DFT results

RPBE//rev-vdW-DF2 run on Mo(CH3)Cl* → MoCl* + CH3* on Mo(321) finished: intrinsic activation energy of the surface step, from the adsorbed reactant = 0.18 eV
rev-vdW-DF2 run on RuI(a) → Ru(a) + I(a) dissociation step on the Ru(0001) facet (remark: this method missed its lab check; a pose with a barely broken bond is lower; an earlier saddle may be higher) finished: intrinsic activation energy of the surface step, from the adsorbed reactant = 0.00 eV